Compound, System, Theory, Remark, Result
HfI4 adsorbed on the α-cristobalite SiO2 (101) surface with 2.4 OSiMe3 nm⁻² and 2.4 OH nm⁻², "undissociated, 0.61 molecules/nm²", r2SCAN+rVV10, "distant slab atoms move, so it may depend on the cell's size; one of several forms of this termination", net charge of the adsorbed species by Bader partitioning 0.07 e; E_vac(after adsorption) − E_vac(before adsorption) 0.16 eV
"C2H6 on O-precovered W(110) (half monolayer, threefold hollows, 2×1 periodicity)", "undissociated, 0.88 molecules/nm²", r2SCAN+rVV10, -, net charge of the adsorbed species by Bader partitioning -0.01 e; change in surface work function due to the adsorbate -0.23 eV
CH3CO adsorbed on the Ru(0001) surface, -, rev-vdW-DF2, -, net charge of the adsorbed species by Bader analysis -0.36 e; ΔΦ (after minus before adsorption) at one adsorbate per 1.02 nm² -0.42 eV; ω_max of the adsorbate (harmonic) 3055 cm^-1
"atomic F adsorbed on Ge(100)-(2×1), with one H on each dimer atom", areal density of adsorbates: 0.78 nm⁻², r2SCAN+rVV10, a bond of the surface opens, net charge of the adsorbed species by Bader partitioning -0.76 e; E_vac(after adsorption) − E_vac(before adsorption) 0.10 eV; absolute Hirshfeld spin moment of the adsorbate 0.01 Bohr magnetons
"Ru(EtCp)2 adsorbed on fluorinated monoclinic ZrO2(-111), with 18.0 F per nm²", "coverage 0.75 per nm², intact", r2SCAN+rVV10, "the surface is metastable, as it has a lower form", net charge of the adsorbed species by Bader partitioning 0.07 e; E_vac(after adsorption) − E_vac(before adsorption) -0.42 eV
CH3 adsorbed on Mo(110) precovered with 1.7 PhEt per nm², "1.75 nm² cell, PhEt: ethylbenzene", rev-vdW-DF2, the search may have missed a lower arrangement of the layer, net charge of the adsorbed species by Bader analysis -0.55 e; ΔΦ (after minus before adsorption) -0.05 eV; ω_max of the adsorbate (harmonic) 2849 cm^-1
O2 adsorbed on bare β-Si3N4(0001), "coverage 0.67 per nm², intact", r2SCAN+rVV10, "the surface is metastable, as it has a lower form; at best metastable, as a reacted form is lower in r2SCAN+rVV10", net charge of the adsorbed species by Bader partitioning -1.00 e; E_vac(after adsorption) − E_vac(before adsorption) 0.14 eV; absolute Hirshfeld spin moment of the adsorbate 0.00 Bohr magnetons
"SiMe3(NHSiMe3) adsorbed on 4H-SiC(0001), with one OH on each top Si atom", "undissociated, 0.56 molecules/nm²", r2SCAN+rVV10, an idealized termination, net charge of the adsorbed species by Bader partitioning 0.01 e; E_vac(after adsorption) − E_vac(before adsorption) 0.11 eV
"clean c-TaN(100) substrate, distorted, after Cr(CO)6 adsorption", "undissociated, 0.65 molecules/nm²", r2SCAN+rVV10, "the thin slab distorts; the surface is metastable, as it has a lower form; at best metastable, as a reacted form is lower in r2SCAN+rVV10", net charge of the adsorbed species by Bader partitioning -2.32 e; change in surface work function due to the adsorbate 0.97 eV
H adatom on Cp-covered Rh(111) (1.9 Cp nm⁻²), supercell area of 1.57 nm², rev-vdW-DF2, -, net charge of the adsorbed species by Bader analysis -0.18 e; ΔΦ (after minus before adsorption) -0.01 eV; ω_max of the adsorbate (harmonic) 1092 cm^-1
ring-C6 adsorbed on Si-terminated NiSi2(111), ring-C6: a ring of bare carbon atoms, rev-vdW-DF2, the surface itself rearranges, net charge of the adsorbed species by Bader analysis -2.78 e; ΔΦ (after minus before adsorption) at one adsorbate per 1.15 nm² 0.24 eV; ω_max of the adsorbate (harmonic) 1769 cm^-1
Al(CH3)2Cl2 on Al/Ir-terminated IrAl(110), -, rev-vdW-DF2, "some starts fell apart, so it may be short-lived", net charge of the adsorbed species by Bader analysis -0.24 e; ΔΦ (after minus before adsorption) at one adsorbate per 1.02 nm² -0.29 eV; ω_max of the adsorbate (harmonic) 3018 cm^-1
"SiPh(OMe)3 adsorbed on TiN(111), with a full layer of NH in the places of the next N", "undissociated, 0.68 molecules/nm²", r2SCAN+rVV10, an idealized termination, net charge of the adsorbed species by Bader partitioning -0.01 e; change in surface work function due to the adsorbate -0.26 eV
"atomic F adsorbed on bare tetragonal SrTiO3(001), TiO2-ended", coverage 0.83 per nm², r2SCAN+rVV10, "a self-trapped state could be lower; the gap nearly closes, so it's sensitive to the cell and method; the real surface's reconstruction is left out", net charge of the adsorbed species by Bader partitioning -0.64 e; E_vac(after adsorption) − E_vac(before adsorption) 0.54 eV; absolute Hirshfeld spin moment of the adsorbate 0.00 Bohr magnetons
cyclo[CH(SiH)CHCHCHCH]* on Si-terminated NbSi2(10-12), -, rev-vdW-DF2, -, net charge of the adsorbed species by Bader analysis -1.21 e; ΔΦ (after minus before adsorption) at one adsorbate per 1.53 nm² -0.50 eV; ω_max of the adsorbate (harmonic) 3104 cm^-1
atomic B adsorbed on Ni-terminated δ-Ni2Si(100) (axes b < a < c), -, rev-vdW-DF2, -, net charge of the adsorbed species by Bader analysis -0.35 e; ΔΦ (after minus before adsorption) at one adsorbate per 1.05 nm² 0.04 eV; ω_max of the adsorbate (harmonic) 581 cm^-1
B2H6 adsorbed on amorphous Al2O3 (F: 7.2 nm⁻²), "undissociated, 0.90 molecules/nm²", r2SCAN+rVV10, "one small patch, and a learned potential made the glass; the surface is metastable, as it has a lower form", net charge of the adsorbed species by Bader partitioning 0.02 e; E_vac(after adsorption) − E_vac(before adsorption) -0.44 eV
WF6 on AlN(0001) where each top Al atom carries either NH2 (three in four) or NH3 (one in four), "undissociated, 1.00 molecules/nm²", r2SCAN+rVV10, "the gap nearly closes, so it's sensitive to the cell and method; the slab has an unscreened polarization field", net charge of the adsorbed species by Bader partitioning -0.08 e; E_vac(after adsorption) − E_vac(before adsorption) 0.18 eV
C atom adsorbed on the Al/Rh-terminated (110) surface of RhAl, -, rev-vdW-DF2, -, net charge of the adsorbed species by Bader analysis -1.64 e; ΔΦ (after minus before adsorption) at one adsorbate per 1.01 nm² -0.01 eV; ω_max of the adsorbate (harmonic) 793 cm^-1
"hexafluoroacetylacetone (enol) adsorbed on chlorinated monoclinic HfO2(-111), with 2.3 terminal Cl and 6.9 bridging Cl per nm²", "undissociated, 0.76 molecules/nm²", r2SCAN+rVV10, -, net charge of the adsorbed species by Bader partitioning -0.03 e; E_vac(after adsorption) − E_vac(before adsorption) 0.01 eV
CH on tetragonal MoSi2(112) with Si termination, -, rev-vdW-DF2, the surface itself rearranges, net charge of the adsorbed species by Bader analysis -1.67 e; ΔΦ (after minus before adsorption) at one adsorbate per 1.24 nm² -0.13 eV; ω_max of the adsorbate (harmonic) 3055 cm^-1
adsorbed TaH3 on Si-terminated TaSi2(10-12), -, rev-vdW-DF2, the surface itself rearranges, net charge of the adsorbed species by Bader analysis -0.27 e; ΔΦ (after minus before adsorption) at one adsorbate per 1.53 nm² 0.13 eV; ω_max of the adsorbate (harmonic) 1707 cm^-1
atomic Cl adsorbed on bare MgO(100), coverage 0.71 per nm², r2SCAN+rVV10, -, net charge of the adsorbed species by Bader partitioning -0.52 e; E_vac(after adsorption) − E_vac(before adsorption) 0.52 eV; absolute Hirshfeld spin moment of the adsorbate 0.45 Bohr magnetons
Mo((CH3)3CN)2(CH3NCH2)(N(CH3)2) adsorbed on Mo/N-terminated β-Mo2N(001), -, rev-vdW-DF2, the program warned about an electronic state, net charge of the adsorbed species by Bader analysis -1.69 e; ΔΦ (after minus before adsorption) at one adsorbate per 1.62 nm² -0.86 eV; ω_max of the adsorbate (harmonic) 3180 cm^-1
"MeOH adsorbed on Si(100)-(2×1), with one Cl on each dimer atom", "undissociated, 0.85 molecules/nm²", r2SCAN+rVV10, -, net charge of the adsorbed species by Bader partitioning -0.01 e; E_vac(after adsorption) − E_vac(before adsorption) 0.07 eV
Ni(CH2CHCH)Cp adsorbed on Ni/Si-terminated NiSi(111), -, rev-vdW-DF2, -, net charge of the adsorbed species by Bader analysis -1.91 e; ΔΦ (after minus before adsorption) at one adsorbate per 1.16 nm² -0.89 eV; ω_max of the adsorbate (harmonic) 3137 cm^-1
HfCp(NMe2)3 adsorbed on bare amorphous InGaZnO4, "undissociated, 0.86 molecules/nm²", r2SCAN+rVV10, "one small patch, and a learned potential made the glass", net charge of the adsorbed species by Bader partitioning 0.26 e; E_vac(after adsorption) − E_vac(before adsorption) -1.30 eV
Cl adatom on Al/Ni-terminated NiAl(110) at an initial O coverage of 8.5 nm⁻², supercell area of 0.94 nm², rev-vdW-DF2, "the surface itself rearranges; the layer rearranges into a higher form than its reference, and a lower one may exist", net charge of the adsorbed species by Bader analysis -0.75 e; ΔΦ (after minus before adsorption) -0.26 eV; ω_max of the adsorbate (harmonic) 243 cm^-1
AlCl4 on Al/Co-terminated CoAl(110), -, rev-vdW-DF2, "a bond is so stretched that an adsorbate may be little more than its pieces; some starts fell apart, so it may be short-lived", net charge of the adsorbed species by Bader analysis -0.95 e; ΔΦ (after minus before adsorption) at one adsorbate per 0.91 nm² 0.52 eV; ω_max of the adsorbate (harmonic) 506 cm^-1
"SiMe3(NMe2) adsorbed on GaN(0001), with OH on three in four of the top Ga atoms and H2O on the rest", "undissociated, 0.95 molecules/nm²", r2SCAN+rVV10, "the slab has an unscreened polarization field; the surface is metastable, as it has a lower form; at best metastable, as a reacted form is lower in r2SCAN+rVV10", net charge of the adsorbed species by Bader partitioning 0.05 e; E_vac(after adsorption) − E_vac(before adsorption) -0.42 eV
CH3N(C)CH2C adsorbed on the Ni(111) surface, -, rev-vdW-DF2, -, net charge of the adsorbed species by Bader analysis -0.54 e; ΔΦ (after minus before adsorption) at one adsorbate per 0.85 nm² -1.34 eV; ω_max of the adsorbate (harmonic) 3042 cm^-1
adsorbed SiF2N(CH3)2 on Si-terminated Mo3Si(110), -, rev-vdW-DF2, -, net charge of the adsorbed species by Bader analysis -0.47 e; ΔΦ (after minus before adsorption) at one adsorbate per 1.35 nm² -0.15 eV; ω_max of the adsorbate (harmonic) 3025 cm^-1